Simulation summary

* YNiHfN3 (C2/m, #12): r2SCAN meta-GGA net moment 0.0 μB/atom
* Cr3Fe3Si2P (P-62m, #189): r2SCAN meta-GGA energy of formation -0.3 eV/atom
* La2MgGeO6 (P-1, #2): r2SCAN meta-GGA density 6.60 g/cm³, energy above competing phases 46 meV/atom, cohesive energy 6.11 eV/atom
* Zr3Nb4N8 (Cm, #8): HSE06 hybrid DFT computed band gap 0.3 eV
* Al2TiS4 (Pnma): HSE06+D3 largest atomic moment 1.42 μB, magnetisation 0.00 T, lead of parallel spins over the best other order -18 meV per magnetic atom
* zinc(II) oxide (P42/mcm, #132): r2SCAN meta-GGA computed least direct gap 1.66 eV; vs measured: ZnO (P63mc): band gap = 3.2 eV (bulk)
* Sc4AlN5 (Pmn21): r2SCAN meta-GGA volume 11 Å³/atom
* HfNb2O7 (C2/c, #15): r2SCAN+rVV10 volume 12 Å³/atom
* FeO3 (Pm-3m): r2SCAN meta-GGA shear modulus 54 GPa, Young's modulus 144 GPa
* TiTa2O6(O2) (F222, #22): r2SCAN meta-GGA net moment 0.0 μB/atom
* BaWCu2 (P-3, #147): r2SCAN meta-GGA density 7.61 g/cm³, energy above competing phases 75 meV/atom, cohesive energy 4.40 eV/atom, states at Fermi level 0.48 per eV per atom
* Cu2OsSbO6 (R-3, #148): r2SCAN+U computed band gap 0.2 eV